Q: What does hybrid DFT (HSE06) give for ordered Zr$_{0.25}$Hf$_{0.75}$Se$_2$ in R$\bar{3}$m?
A: The theoretical lowest direct bandgap is 1.003 eV.